| Crystal | System | Theory | Remark | EB(Mo 3d5/2) (EF = 0, calibrated to one experimental line) [eV] | Binding energy offset of the molybdenum 3d5/2 photoemission peak from the substrate's own peak [eV] |
|---|---|---|---|---|---|
| Mo(110), with half a layer of O in threefold hollows (2×1) | surface Mo atom (bonded to H, O and 10 Mo; 1.2 Å below the adsorbate-free surface's top heavy atom) beside reacted B2H6 (split into B2H5 (on Mo and O) and H (on Mo)), coverage 0.89 per nm² | PBEsol ΔSCF on r2SCAN+rVV10 geometries | its lab check passed, but had no case like this; other products may be lower | 227.79 | -0.10 |